Simulation summary

At the RPBE//r²SCAN+rVV10 level, the reaction NH3(g) → NH2* + H* (dissociative adsorption; NH2 goes to the Si atom and H to the C atom) at an atom of a step's edge and a top atom bonded to it (bare C and bare Si) on stepped 4H-SiC(0001) surface with bilayer steps, H-terminated except at the reaction site (2.62 nm² surface cell) (remark: r2SCAN+rVV10 missed its lab check on barriers) shows a surface reaction barrier from the adsorbed reactant, E$_{act}$ of 0.69 eV, a TS energy vs. separated reactants of -0.51 eV and a reverse barrier of 2.32 eV.